Calculated properties

Al$_2$CdS$_4$ (Imma, No. 74) by PBEsol, quasi-harmonic to first order -> GGA-PBEsol mean Grüneisen coefficient at 300 K 0.35, PBEsol thermal pressure coefficient at 300 K 0.53 MPa/K